Computed values

Tricarbonyl(trimethylenemethane)ruthenium adsorbed on a full inhibitor layer of acetylacetone (enol) (bound by Hacac + NH2* → C5H7O2* + NH3; 3.4 per nm²), less one molecule per cell, on a-Si3N4 surface bearing 4.3 NH2 groups and 4.3 NH groups per nm² (1.16 nm² supercell) was studied in transition-state theory on HSE06-D3(BJ)//r2SCAN+rVV10 (remark: not checked against measurements; one patch of a glass that a learned potential made; the slab has a lower form; with estimated vibrations), where its Arrhenius activation energy of molecular desorption (250 °C) equals 0.47 eV, its log10 of the rate constant of molecular desorption in s⁻¹ (150 °C) equals 11.9 and its log10 of the rate constant of molecular desorption in s⁻¹ (250 °C) equals 13.0.
(diethylamino)trimethylsilane adsorbed on amorphous SiO2 surface with an OH density of 4.1 nm⁻² (1.45 nm² supercell) was studied in transition-state theory on optB88-vdW//r2SCAN+rVV10 (remark: not checked against measurements; one patch of a glass that a learned potential made; the slab has a lower form), where its Arrhenius activation energy of molecular desorption (250 °C) equals 1.16 eV, its log10 of the rate constant of molecular desorption in s⁻¹ (150 °C) equals 4.9, its log10 of the rate constant of molecular desorption in s⁻¹ (250 °C) equals 7.6, its log10 of the rate constant of molecular desorption in s⁻¹ (350 °C) equals 9.4 and its log10 of the rate constant of molecular desorption in s⁻¹ (450 °C) equals 10.7.